Simulation summary

detailed balance with unit sticking on r2SCAN+rVV10//rev-vdW-DF2 predicts that cyclo[CH(SiH3)CHCHCHCH] adsorbed on Si-terminated MnP-type RhSi(011) (axes b < a < c) (remark: the same calculation in rev-vdW-DF2 missed its lab check on binding energies; a pose with a barely broken bond is lower; some starts fell apart, so it may be short-lived) has a log₁₀ of the desorption rate coefficient in s⁻¹ at 200 °C of -2.7, a log₁₀ of the desorption rate coefficient in s⁻¹ at 300 °C of 1.2 and a log₁₀ of the desorption rate coefficient in s⁻¹ at 400 °C of 3.9.
HSE06 ΔSCF gives an O atom (bonded to 2 Si at 1.62 to 1.65 Å with an angle of 134°; 3.0 Å from the defect's centre; 1.4 Å into the amorphous SiO2 from the interface) at a Si dangling bond (backed by two Si and one Ge, a centre of the Pb family) with B in place of the Si (charge 0; 1.2 Å into the Si0.5Ge0.5 from the interface) in a stack of SiO2 on Si0.5Ge0.5(001) strained to Si (remark: atoms' shifts narrowly missed their lab check; one small model of the interface; the alloy is an ordered stand-in) an O 1s binding energy shift relative to the average inside the defect-free amorphous SiO₂ of -0.82 eV.
ωB97M-V/SMD//B3LYP-D4 predicts that the first transition state in the aqueous cleavage of the Si-O bond of Si(OH)3-OSn(OH)3 (a cluster model of a silicate of Sn) by water (3 further explicit waters, in pure water, associative path; at this point: Si-O forms and H transfer) has a Si-O WBO (bond to leaving group) of 0.58, an intrinsic atomic orbital (IAO) charge on the Si center of 1.88 e, a partial charge on the leaving oxygen from intrinsic atomic orbital analysis of -0.85 e and a Wiberg bond index of the forming Si–O bond of 0.46.
harmonic transition-state theory on rev-vdW-DF2 predicts that the I dissociation step SiI₂OC(CH₃)(CHC(CH₃)(O))(ad) → SiIOC(CH₃)(CHC(CH₃)(O))(ad) + I(ad) on the Si-terminated PtSi(011) slab (bulk cell with b < a < c) (remark: this method missed its lab check on barriers) has a log10 of the rate constant of the forward reaction in s⁻¹ at 200 °C of 11.0, a log10 of the rate constant of the forward reaction in s⁻¹ at 300 °C of 11.3, a log10 of the rate constant of the forward reaction in s⁻¹ at 400 °C of 11.5 and a log10 of the reverse rate constant in s⁻¹ at 300 °C, per site at unit coverages of 8.0.